crystal & symmetry & theory & result \\
\hline
Ca$_{2}$Ag & No. 62 & r2SCAN+rVV10 & minimum plasma energy over polarizations 3.38 eV; solar absorptivity of a planar surface 24 %; LSPR quality factor −ε′/ε″ (λ = 300 nm) 0.00; ratio of the second-largest to the largest principal plasma energy 0.99 \\
CaThNb$_{2}$O$_{8}$ & No. 5 & r2SCAN & average volume per atom 13.0 Å^3/atom \\
YSbSe & No. 129 & rev-vdW-DF2 & volumetric mass density 6.36 g cm⁻³; signed distance to the hull of all other phases (positive above) -26 meV per atom; total density of states (TDOS) at E$_{F}$ 0.09 per eV per atom \\
BaAuSi & No. 198 & PBEsol & ω$_{log}$ 13.4 meV; λ⟨ω²⟩ 110 meV² \\